Calculated properties

PBEsol ΔSCF on r²SCAN+rVV10 geometries predicts that a C atom (in C6H5CoO; bonded to O and Co, and to 2 Cu of the surface) of the adsorbed product of the step CoCp(CO)2 → Co(C5H5)(CO)* + CO* on bare (100)-oriented copper surface (coverage 0.99 × 10¹⁴ cm⁻²) (remark: not checked against measurements; the product may have lower forms) has a vacuum-referenced C 1s binding-energy shift ΔEb (adsorbate-free work function φ added) from C attached to O and Co in gaseous (η⁵-C₅H₅)Co(CO)₂ of -2.43 eV.
DFT (r2SCAN) predicts that In migration by the vacancy mechanism in TiAlN2 (I41/amd) (an ordered alloy, on N's site, paired with a vacancy of N) (remark: this method missed its lab check; an upper bound; diffusion in real samples may be far faster) has an activation energy for diffusion including the vacancy formation energy relative to N2 of 5.92 eV.
r²SCAN+rVV10 predicts that rs-GaN with 25 cation% Mg and 25 cation% Ge (fully relaxed Ga24Mg12Ge12N48 supercell, one special quasi-random structure) has an effective coordination number of Ga of 5.8, an average first-shell bond length of Ga of 2.102 Å, an effective coordination number of Ge of 5.8, an average first-shell bond length of Ge of 2.028 Å, an effective coordination number of Mg of 5.9 and an average first-shell bond length of Mg of 2.180 Å.
transition-state theory on HSE06-D3(BJ)//r²SCAN+rVV10 predicts that the reaction O-H* + Si2Cl6 → O-Si(SiCl3)Cl2* + HCl (first ligand exchange; SiCl3 = trichlorosilyl) on a-Al2O3 with 7.2 OH/nm² (surface cell area 1.11 nm²) (remark: r2SCAN+rVV10 missed its lab check on barriers; a higher saddle may lie on the way; one patch of a glass that a learned potential made; other bonds change too) has a log₁₀ of the first-order rate constant for reaction from the adsorbed state, in s⁻¹, at 100 °C of 11.0, a log₁₀ of the first-order rate constant for reaction from the adsorbed state, in s⁻¹, at 200 °C of 11.3, a log₁₀ of the first-order rate constant for reaction from the adsorbed state, in s⁻¹, at 300 °C of 11.6 and a log₁₀ of the first-order rate constant for reaction from the adsorbed state, in s⁻¹, at 400 °C of 11.7.
harmonic transition-state theory on optB88-vdW//rev-vdW-DF2 predicts that the surface reaction CH2C(O)CHC(CH)O(ads) + O(ads) → CH2C(O)CHC(C)O(ads) + OH(ads) on Rh(100) (remark: the same calculation in rev-vdW-DF2 missed its lab check on barriers) has a log10(kf/s⁻¹) at 200 °C, per site at unit coverages of 2.1, a log10(kf/s⁻¹) at 300 °C, per site at unit coverages of 3.9, a log10(kf/s⁻¹) at 400 °C, per site at unit coverages of 5.2 and a base-10 logarithm of the per-site reverse rate constant in s⁻¹ at 300 °C and unit coverages of 3.0.
hybrid DFT (HSE06) predicts that Pt on Al's site in wurtzite AlN (P63mc) (net spin 2 μB at charge +1 and 3 μB at charge 0) (remark: from an extrapolated curve; such barriers missed their lab check, and real ones can be far lower) has a classical barrier for hole capture at charge state 0 (configuration-coordinate diagram) of 0.37 eV.
r²SCAN+rVV10 gives the reaction Na-O + NH3 → Na-NH2 + H-O of one molecule with one Na-O bond in amorphous Na2Si2O5 network (at one 2.27 Å bond picked for a low transition state, with the attacked Na bonded to 4 O, and the leaving O to 1 Si and 3 Na at angles of 88°, 120° and 139° to the bond, at the transition state) (remark: a learned potential made the glass; other bonds change too; a higher saddle may lie on the way) a Bader charge on Na at the site of attack of 0.87 e, a net Bader charge on the departing O of -1.49 e, a Bader charge q of the N from the incoming molecule of -1.47 e and a Bader charge of the transferred hydrogen of 0.65 e.
DD-RSH-CAM predicts that Na on Ba's site in rhombohedral BaTiO3 (R3m) has a shortest Na–O bond length, q = +3 of 2.30 Å, an off-centre displacement of the Na atom at charge +3 of 0.53 Å, a shortest Na–O bond length, q = +1 of 2.31 Å, an off-centre displacement of the Na atom at charge +1 of 0.31 Å, a shortest Na–O bond length, q = -1 of 2.54 Å and an off-centre displacement of the Na atom at charge -1 of 0.28 Å.
transition-state theory on RPBE with PBEsol's prefactor gives a single Nb adatom at a close-packed step of Nb(110) (remark: the same calculation in r2SCAN+rVV10 missed its lab check on barriers; the slab's magnetism may be an artefact) a single-path hop rate of a step-attached adatom along the step foot at 25 °C of 2e+06 s⁻¹, a single-path hop rate of a step-attached adatom along the step foot at 100 °C of 3.2e+07 s⁻¹, a single-path hop rate of a step-attached adatom along the step foot at 250 °C of 7.8e+08 s⁻¹ and a single-path hop rate of a step-attached adatom along the step foot at 400 °C of 4.5e+09 s⁻¹.
HISS gives interstitial hydrogen close to the interface of o-HfO2(100) with amorphous SiO2 (6.1 Å into the orthorhombic HfO2 from interface 2, bonded to 1 O at charge +1, bonded to 2 Hf at charge -1, Fermi level at the VBM of orthorhombic HfO2, against H2 molecules) (remark: one site in one model; not checked against measurements) a formation energy for a defect charge of -1 of 5.89 eV.
r²SCAN ΔSCF on HSE06 geometries predicts that a Zr atom (bonded to 6 O at 2.03 to 2.28 Å and 1 H at 2.05 Å; bonded to the added H; 5.0 Å into the amorphous Hf0.5Zr0.5O2 from the SiO2/Hf0.5Zr0.5O2 interface nearest the channel's upper face) at interstitial H (charge -1; 4.7 Å into the amorphous Hf0.5Zr0.5O2 from the SiO2/Hf0.5Zr0.5O2 interface nearest the channel's lower face) in a stack of Si(001)/SiO2/Hf0.5Zr0.5O2 stack (remark: atoms' shifts narrowly missed their lab check; one small model of the interface; without the defect, a final state kept from drawing electrons into an empty level; a final state kept from drawing electrons into an empty level) has a defect-induced shift in the Zr 3d binding energy of the same atom of -0.36 eV.
RPBE//r²SCAN+rVV10 predicts that a rearranged form of fluorinated monoclinic HfO2(-111), with F, after adsorbing 6.1 HF per nm² (1.31 nm² cell) (remark: a rebuilt layer, which a real surface needn't reach) has a vacuum level shift relative to the unmodified surface, referenced to the electrostatic potential deep in the slab of -1.45 eV.
ωB97X-D3(BJ) predicts that the oxygen-transfer redox reaction Co(CH2CHCH2)(CO)2(g) + N2O(g) → CoO(CH2CHCH2)(CO)2(g) + N2(g) has a first reactant's Hirshfeld charge on cobalt of -0.01 e, a length of the reacting N–O bond in the second reactant of 1.18 Å, a N-O Mayer BO (reacting bond, reactant 2) of 1.74 and a Hirshfeld charge of the reacting N atom in the second reactant of 0.22 e.
rev-vdW-DF2 with HSE06 band edges gives the molybdenum interstitial (Mo_i) in BiSbTe3 (P2/m) (ordered structure, atoms exchanged with the bulk elements) (remark: an unsure finite-size correction; a lower state may be missing; not checked against measurements) a formation energy (EF = Eg/2) of 2.08 eV and an equilibrium charge state for a mid-gap Fermi level of 1 e.
PBEsol on r²SCAN geometries gives an extra V atom in amorphous W64B20N16 (relaxed from the largest voids, mean over sites) (remark: not checked against measurements; a learned potential made the glass) a solution energy with bulk vanadium as the reference state of -0.65 eV.
DFT (r2SCAN) gives a Ga atom (bonded to 5 O; 3.44 Å from the defect) at an O vacancy with one H 2.0 Å away (charge -1; as H on metal; the missing O was bonded to 1 In and 2 Ga; the metals nearest to the vacant site are In at 1.5 Å, Ga at 2.0 Å, Ga at 2.6 Å, Zn at 3.3 Å and Ga at 3.4 Å) in amorphous indium gallium zinc oxide with an atomic ratio of In:Ga:Zn = 2:3:1 (remark: such values missed their lab check; a learned potential made the glass; it may ionize in a larger cell; metals trap two of the electrons, and in HSE06 such forms are almost never as stable as charge +1) a ⁷¹Ga quadrupolar coupling constant C_Q of -21.1 MHz and an asymmetry ηQ of the quadrupole coupling tensor of 0.40.
HSE06 on r²SCAN geometries predicts that an O atom (bonded to 3 Ga; 3.79 Å from the defect) at interstitial H (charge +1; as a hydroxyl; nearest metals Ga at 2.4 Å, Ga at 2.4 Å, Ga at 2.4 Å, Ga at 2.5 Å and Ga at 2.9 Å) in gallium zinc oxide (amorphous, 5 Ga per 1 Zn) (remark: such values missed their lab check; a learned potential made the glass) has a ¹⁷O quadrupole coupling constant (C_Q) of 5.29 MHz.
harmonic transition-state theory on r²SCAN+rVV10//rev-vdW-DF2 gives the bond scission of adsorbed CH3NH2 that gives CH3NH* and H* on platinum (111) (remark: the same calculation in rev-vdW-DF2 missed its lab check on barriers) a base-10 logarithm of the forward reaction rate constant in s⁻¹ at 200 °C of 0.7, a base-10 logarithm of the forward reaction rate constant in s⁻¹ at 300 °C of 2.9, a base-10 logarithm of the forward reaction rate constant in s⁻¹ at 400 °C of 4.5, a base-10 logarithm of the per-site reverse rate constant in s⁻¹ at 300 °C and unit coverages of 5.8 and a log10 of the probability of reaction per surface impingement from the gas at 300 °C of -0.4.
hybrid DFT (HSE06) gives an iron-for-zinc substitution (Fe_Zn) in MgZn7Se8 (F-43m) (ordered-alloy host, Wyckoff position 24g, coordinated by 4 Se atoms (mean bond length 2.46 Å)) (remark: this method missed its lab check) a q_max (stable charge states) of 1 e and a lowest thermodynamically stable charge state of 0.00 e.
DFT (r2SCAN) predicts that NbAl3 (I4/mmm) (tI8 D0₂₂, stretched along [001] under uniaxial stress) (remark: past the first instability in r2SCAN) has a lowest phonon frequency at 17.5% tensile strain (small-supercell wavevectors, translational modes excluded, negative if imaginary) of -1.45 THz and a lowest phonon frequency at 20% tensile strain (small-supercell wavevectors, translational modes excluded, negative if imaginary) of -2.58 THz.
DFT (r2SCAN) predicts that interstitial K in Si2N2O (Cmc21) (in the lowest form on its migration path) (remark: not checked against measurements) has a trace of the relaxation volume tensor for q = +1, EF at the VBM of 10.3 Å^3 and a relaxation volume for q = +1, EF at the CBM of 20.9 Å^3.
transition-state theory on RPBE with r²SCAN+rVV10's prefactor predicts that a lone Ti adatom on stepped Ag(111) at the B step (triangular microfacet) (remark: the same calculation in r2SCAN+rVV10 missed its lab check on barriers; the adatom is metastable, as it's lower once it enters or rearranges the surface) has a per-path rate constant for interlayer hopping down the step at 25 °C of 720 s⁻¹, a per-path rate constant for interlayer hopping down the step at 100 °C of 57000 s⁻¹, a per-path rate constant for interlayer hopping down the step at 250 °C of 8.2e+06 s⁻¹ and a per-path rate constant for interlayer hopping down the step at 400 °C of 1.3e+08 s⁻¹.
RPBE on r²SCAN+rVV10 geometries gives single Ca atom on a pristine 2D GaS sheet, one monolayer thick and freestanding (remark: not checked against measurements) an energy barrier for passing through the monolayer from the landing site of 2.80 eV.
DFT (r2SCAN) predicts that a freestanding 1.12-nm-thick (110)-oriented thin film of W (Im-3m) (5 atomic planes, ordered array of 7 F adatoms per nm² on the upper surface) has a F height above the topmost atom of the film of 1.59 Å and a shortest F(ads)–W interatomic distance of 2.13 Å.